Computed values

formula & symmetry & system & theory & remark & result \\
\hline
TlLiNa$_2$Cl$_6$ & R3, no. 146 & lead incorporated on the sodium sublattice (site 1 of 2), 1 in 6 & PBEsol+D3(BJ) & - & total spin magnetic moment of the cell 0.999 μ_B; maximum local spin moment 0.303 μ_B \\
Rb2Mn3S4 & C2/m & neutral Rb interstitial, 36-atom cell & DFT-PBEsol & not the ground state & total spin magnetic moment of the cell 59 μ_B; maximum local spin moment 4.156 μ_B \\
SnAl2O4 & Ama2 & neutral Cu interstitial, 42-atom cell & DFT-r2SCAN & - & total spin magnetic moment of the cell 1 μ_B; maximum local spin moment 0.159 μ_B \\
VLiRb$_2$S$_4$ & Fddd, no. 70 & titanium incorporated on the vanadium sublattice, 1 in 4 & HLE17 & doubtful & total spin magnetic moment of the cell 1 μ_B \\
HfZrO4 & P-4m2 & Ta substituting for Hf, under +1.2% of biaxial strain in the (001) plane, 25% Ta & DFT-PBEsol & doubtful: the moment doesn't fit the electron count, so bands are partly filled on this k-mesh & total spin magnetic moment of the cell 0.656 μ_B; maximum local spin moment 0.461 μ_B \\
zincblende AlN & - & sodium incorporated on the aluminum sublattice, 1 in 27 & DFT-PBEsol & - & total spin magnetic moment of the cell 2 μ_B; maximum local spin moment 0.302 μ_B \\
Cd4MnS4Se & I-4 & P substituting for S, 8.33% P & revTPSS & - & total spin magnetic moment of the cell 14 μ_B; maximum local spin moment 4.233 μ_B \\
HPN$_2$ & P2$_1$2$_1$2$_1$, no. 19 & neutral vacancy on the nitrogen sublattice (3-fold site), 32-atom cell & DFT-PBEsol & - & total spin magnetic moment of the cell 1 μ_B; maximum local spin moment 0.129 μ_B \\